SiO2 (space group P6222), +1.2% uniaxial strain along [0001] by HSE => theoretical band gap 7.46 eV; vs experiment: unstrained SiO2 (amorphous, fused silica): band gap = 9.0 eV (298 K)